Calculated properties

With r²SCAN+rVV10, we obtain for a single GaSe sheet placed on a single polar sheet of CuBiP$_2$Se$_6$ (√3×√3 on 1×1 cells, rotated by 30°, the polar layer strained to fit, the polar layer's dipole towards GaSe, which lies on its side with the Cu) (remark: not checked against measurements) a theoretical bandgap energy of 1.69 eV.
With HSE06 on r²SCAN+rVV10 geometries, we obtain for (Zn, Hf)-codoped w-AlN with Zn on 8.33% and Hf on 8.33% of cation sites ((0001) film at +1% biaxial strain, one quasi-random Al40Zn4Hf4N48 cell, uniform polarization reversal through the layered hexagonal structure) a theoretical bandgap energy (at the transition state) of 3.28 eV.
Calculations on planar-constrained hexagonal h-ZnO with 4.17% of the cations replaced by Na and 4.17% by In (stress-free, one quasi-random Zn44Na2In2O48 cell) with HSE06 on r²SCAN+rVV10 geometries (remark: this method missed its lab check) yield a theoretical bandgap energy (counting any defect levels) of 2.47 eV.
With DD-PBE0 on r²SCAN+rVV10 geometries, we obtain for rutile-structured TiO$_2$ with Ti-site co-substitution of 2 Zn and 4 Ta per 12-f.u. supercell (lowest arrangement found, stress-free, space group Cmmm) (remark: not checked against measurements) a theoretical bandgap energy of 3.61 eV.